DFT results

When the gas-phase ion-pair formation e⁻ + ZnEt(OtBu) → ZnEt⁻ + OtBu⁺ (rearranged) + e⁻ is calculated with r2SCAN-D4//ωB97X-D3(BJ) (remark: not checked against measurements), the thermochemical threshold at 0 K is 8.87 eV. We ran CCSD(T)//ωB97X-D3(BJ) on the dissociative (e,2e) reaction of gas-phase GaCl$_2$(OH) leading to neutral GaCl(OH) and the Cl⁺ ion (remark: not checked against measurements) and found that its thermochemical threshold at 0 K is 17.14 eV. When the gas-phase DEA reaction GeCl$_3$I + e⁻ → GeCl$_3$ + I⁻ is calculated with CCSD(T)//ωB97X-D3(BJ) (remark: not checked against measurements), the thermochemical threshold at 0 K is -0.40 eV. We ran PBE0-D3(BJ)//ωB97X-D3(BJ) on the gas-phase ion-pair formation e⁻ + AlMe(nPr) → AlMe⁺ + nPr⁻ + e⁻ (remark: not checked against measurements) and found that its thermochemical threshold at 0 K is 9.56 eV.